{"compound": "orthorhombic RhGaSr₂O₅", "space_group": "Cmc2₁, orthorhombic", "method": "r2SCAN meta-GGA", "first-order pressure coefficient of the electronic gap [meV/GPa]": -3.2, "computed hydrostatic deformation potential of the gap (dE_g/dlnV) [eV]": 0.31, "bulk modulus of elasticity [GPa]": 98.3}
{"compound": "tetragonal KSb₄F₁₃", "space_group": "I4̄, tetragonal", "method": "r2SCAN meta-GGA", "first-order pressure coefficient of the electronic gap [meV/GPa]": -32.4, "computed hydrostatic deformation potential of the gap (dE_g/dlnV) [eV]": 0.72, "computed dE_g^dir/d ln V [eV]": 0.73, "bulk modulus of elasticity [GPa]": 22.1}